Computed values

Calculations on a Sn atom (in Cl2Sn; bonded to 2 Cl, and to 2 Si and 2 Ti of the surface) of reacted SnCl4 (split into Cl2Sn (on Si and Ti) and 2 × Cl (on Ti)) on clean C54 TiSi2(001) surface (areal coverage of 0.64 per square nanometer) with PBEsol ΔSCF on r2SCAN+rVV10 geometries (remark: not checked against measurements; the thin slab distorts; the surface is metastable, as it has a lower form; other products may be lower) yield a Sn 3d5/2 BE shift from Sn with 4 bonded Cl neighbors in SnCl4 vapor (WF of the adsorbate-free surface added) of -5.63 eV.